First-principles data

| Crystal | Space group | Case | Theory | Remark | Result |
|---|---|---|---|---|---|
| AgAu$_{2}$ | No. 63 | neutral silver vacancy, 36-atom simulation cell | r2SCAN+D3(BJ)-ATM | - | density of states within about 0.4 eV of the Fermi energy 0.263 states/eV per atom |
| TaMo3Se6Te2 | P1 | neutral Mo interstitial, 24-atom cell | HSE06 | doubtful: the cells may differ in a second way, such as a distortion that only some of them made, so their differences needn't come from the stated change | density of states within about 0.4 eV of the Fermi energy 0.118 states/eV per atom |
| Ba$_{2}$MgSr$_{8}$ | No. 123 | neutral barium vacancy, 33-atom simulation cell | r2SCAN | - | density of states within about 0.4 eV of the Fermi energy 1.414 states/eV per atom |
| Bi$_{2}$Hf$_{3}$NiZr$_{3}$ | No. 157 | - | optB88-vdW | - | density of states within about 0.4 eV of the Fermi energy 0.777 states/eV per atom |
| LaIn2Sn | P4/mmm | Ba substituting for La, 1 in 8 | vdW-DF3-opt1 | - | density of states within about 0.4 eV of the Fermi energy 0.537 states/eV per atom |
| C$_{2}$Hf$_{2}$SiZr$_{2}$ | No. 63 | - | AM05 | - | density of states within about 0.4 eV of the Fermi energy 0.467 states/eV per atom |
| Mn3FeNi12 | Cmmm | neutral Fe-on-Mn antisite (site 2 of 2), 32-atom cell | r2SCAN+rVV10 | - | density of states within about 0.4 eV of the Fermi energy 0.504 states/eV per atom; electron spin polarization in an energy window around E$_{F}$ -36.81 %; net spin magnetic moment per cell 44.16 μ_B; largest single-site spin moment (m$_{max}$) 3.659 μ_B |
| N$_{2}$RuZr$_{4}$ | No. 63 | titanium at the zirconium position (next to 2 N and 2 Ru), 1 of 16 replaced | HSE06 | - | density of states within about 0.4 eV of the Fermi energy 0.352 states/eV per atom |
| Ag$_{2}$Al$_{9}$Ca$_{3}$ | No. 12 | - | HSE06 | - | density of states within about 0.4 eV of the Fermi energy 0.201 states/eV per atom |
| ordered SnZnTe$_{1.75}$Se$_{0.25}$ | No. 8 | - | LDA+SOC | doubtful | density of states within about 0.4 eV of the Fermi energy 0.153 states/eV per atom |
| CaIn$_{5}$Zn | No. 123 | - | PBEsol | - | density of states within about 0.4 eV of the Fermi energy 0.417 states/eV per atom |
| As$_{3}$Ca$_{2}$MgRh$_{4}$ | No. 115 | phosphorus at the arsenic position (4-fold site), 1 of 12 replaced | PBEsol | doubtful: the cell isn't fully relaxed | density of states within about 0.4 eV of the Fermi energy 0.430 states/eV per atom |